{"formula": "Mg15Bi", "sg": "P-6m2", "xc": "HSE", "mean density of states in a window of roughly ±0.4 eV centred on EF [states/eV per atom]": 0.363}
{"formula": "Ti8Fe6IrRh", "sg": "I4/mmm, no. 139", "xc": "PET-OMat-S (machine-learned potential)", "compression modulus [GPa]": 181}
{"formula": "Ba3ScFe2O9", "sg": "P-3m1, no. 164", "case": "neutral oxygen vacancy (VO) (next to 1 Fe), simulation box of 30 atoms", "xc": "HSE", "mean density of states in a window of roughly ±0.4 eV centred on EF [states/eV per atom]": 0.009, "net spin magnetisation per cell [μ_B]": 16, "largest local magnetic moment (spin contribution) [μ_B]": 3.864}
{"formula": "Ca2AuN(110) surface", "sg": "Cmcm, no. 63", "case": "thickness t = 10.3 Å", "xc": "r²SCAN", "surface energy [J/m^2]": 1.12}